DFT results

Cd3Bi4As2 (space group P-1) / r2SCAN+rVV10 / atomic volume: 28.1 Å3/atom
Mn2P5O16 (space group No. 13) / r²SCAN / elastic shear modulus: 40 GPa / Young's modulus (Y): 94 GPa
InScS3 (space group No. 12) / HSE / calculated energy gap: 0.90 eV
Mg2C (space group No. 225) / r²SCAN / elastic shear modulus: 89 GPa / Young's modulus (Y): 205 GPa
BiHgSb (space group No. 12) / r2SCAN+rVV10 / ρ: 9.72 g/cm3 / energy relative to competing phases: 61 meV per atom / cohesive energy per atom: 1.98 eV per atom / total DOS at the Fermi energy: 0.22 per eV per atom
Nb8Ti8TmLa7Ba12O60 (space group No. 156) / r²SCAN / atomic volume: 13.4 Å3/atom
SnCs2Se3 (space group No. 12) / r2SCAN+rVV10 / formation enthalpy: -1.11 eV per atom
NbSeBr3 (space group No. 13) / r2SCAN+rVV10 / ρ: 4.83 g/cm3 / energy relative to competing phases: -2 meV per atom / cohesive energy per atom: 3.77 eV per atom
corundum-type In2O3 (space group No. 167), (0001) facet / r²SCAN / IP: 6.43 eV; vs expt.: In2O3 (Ia-3): ionisation energy 8.15 eV
BiGa8As7 (space group No. 216) / HSEsol / net magnetic moment μ: 0.00 μ_B/atom
PbPt7S8O32 (space group No. 2), (121) facet / r²SCAN (remark: may be polar) / surface energy σ: 0.58 J/m²
TaZr36Ge17N18 (space group No. 187) / r²SCAN / atomic volume: 15.9 Å3/atom
MgKSb (space group No. 129) / r²SCAN / net magnetic moment μ: 0.00 μ_B/atom
Cu11Y3 (space group No. 71) / r2SCAN+rVV10 / compression modulus: 114 GPa
SnGd2 (space group No. 194), (21-30) facet / r²SCAN / electron work function: 3.40 eV
Ga5Mn2Sc (space group No. 139) / r²SCAN / maximum local magnetic moment: 3.40 Bohr magnetons / μ_0M: 0.00 T / magnitude of the spin polarisation P at the Fermi energy: 0.00 % / energetic preference for ferromagnetism over the lowest-lying alternative ordering: -13 meV per magnetic atom
Ge3P4 (space group No. 215), (311) facet / r²SCAN (remark: may be polar) / surface energy σ: 0.73 J/m²
ZrSc8N6 (space group No. 148), (01-18) facet / r²SCAN / electron work function: 3.35 eV
L12 Ni3Sn (space group Pm-3m), (111) surface / r²SCAN (remark: on (111), next to Ni) / kinetic barrier to dissociation of surface-bound H2O with the r2SCAN meta-GGA: 0.73 eV / H2O dissociation barrier starting from the gas-phase molecule at the r2SCAN level: 0.45 eV / final-state energy for H2O dissociation onto adjacent sites (r2SCAN): -0.50 eV / transition-state energy E_TS for dissociative adsorption of H2O (r²SCAN): 0.446 eV
Cu2GaSe2S (space group Cc) / r²SCAN / atomic volume: 20.2 Å3/atom
MnP-type RhSb / r2SCAN, from the Fermi surface / average plasma frequency: 3.54 eV
GaCo5Y5 (space group No. 63) / r²SCAN / elastic shear modulus: 29 GPa / Young's modulus (Y): 76 GPa
GaPSe2S2 (space group No. 5) / HSE06+D3 / calculated lowest direct bandgap: 2.94 eV / calculated band gap including spin-orbit coupling: 2.51 eV / ρ: 3.90 g/cm3 / energy relative to competing phases: 2 meV per atom
Al12MgSr7O24Se2 (space group No. 160) / r²SCAN / calculated band gap including spin-orbit coupling: 3.24 eV
Sc2Ni12P7 (space group P-6) / r²SCAN / elastic shear modulus: 74 GPa / Young's modulus (Y): 198 GPa
AlIn3P4 (space group No. 121) / first-order quasi-harmonic phonons in HSE06 (with r2SCAN's k-mesh correction) / HSE06 volume at 300 K including vibrational effects: 24.38 Å3/atom / degree of cancellation of the positive part of the thermal expansion by negative-γ phonon modes at 300 K with the HSE06 hybrid functional: 14 %
Lu2SrSe4 (space group No. 62) / HSE / calculated lowest direct bandgap: 2.23 eV / calculated band gap including spin-orbit coupling: 2.13 eV
Hf3LiN4 (space group No. 221) / r²SCAN / elastic shear modulus: 194 GPa / Young's modulus (Y): 464 GPa
Zn6Ca2Ge3 (space group No. 189) / r²SCAN / ρ: 5.59 g/cm3 / energy relative to competing phases: -7 meV per atom / cohesive energy per atom: 2.61 eV per atom / total DOS at the Fermi energy: 0.18 per eV per atom
SnLi2K2Te4 (space group No. 72) / r2SCAN+rVV10 / elastic shear modulus: 8 GPa / Young's modulus (Y): 20 GPa
HgY4Se2 (space group No. 63), (131) facet / r2SCAN+rVV10 / surface energy σ: 1.08 J/m²
Mo6YSe8 (space group No. 148), (10-11) facet, slab: large / RPBE / energy of adsorption of OH (GGA-RPBE): -0.801 eV